First-principles data

Calculations on the (1 0 0) surface of Li₂SrAsH in Cmcm, No. 63 (4.2 Å thick film) with HSE06 yield a distance between the film's outermost nuclei of 2.131 Å and a shortest distance between two atoms of 1.824 Å.

Calculations on the (11-20) surface of SrHOBr in P6₃mc, No. 186 (4.1 Å thick film) with HSE06 yield a distance between the film's outermost nuclei of 2.752 Å and a shortest distance between two atoms of 0.958 Å.

Calculations on the (1 1 0) surface of LiC₂HO₂ in P-1, No. 2 (8.9 Å thick film) with HSE06 yield a distance between the film's outermost nuclei of 7.436 Å and a shortest distance between two atoms of 1.083 Å.

With HSE06, we obtain for the (0 1 0) surface of ordered Cs₀.₂K₀.₈H in C2/m, No. 12 (8.1 Å thick film) a distance between the film's outermost nuclei of 6.712 Å and a shortest distance between two atoms of 2.614 Å.